a free-standing (111) slab of monoclinic (P21/c) ZrO2 with 5 cation layers (49 Å² surface cell, 3 H2O added to each of the top and bottom faces) was studied in r2SCAN+rVV10 (remark: not checked against measurements), where its surface stress along the 7.33 Å cell edge (tensile positive) equals 1.76 N/m, its surface stress in the in-plane direction orthogonal to the 7.33 Å edge of the surface cell (positive values tensile) equals -0.35 N/m and its absolute off-diagonal component of the surface stress tensor, with one axis along the 7.33 Å cell edge equals 0.65 N/m.